Calculated properties

r²SCAN+U run on CsPbCuF6 in C2/m, no. 12 finished: net magnetic moment μ = 0.00 μB per atom
r²SCAN+rVV10 run on IrTe6Br3 in R-3c, no. 167 finished: electron effective mass = 0.44 m_e